Simulation summary

At the r2SCAN meta-GGA level, a sheet of chromium germanium telluride (-1.2% biaxial strain in its plane) shows a magnetic moment per atom of 0.60 μB/atom.
At the GGA-PBEsol level, FePtPdNi (space group #47) (-1.2% biaxial strain in the (100) plane) shows a magnetic moment per atom of 1.14 μB/atom.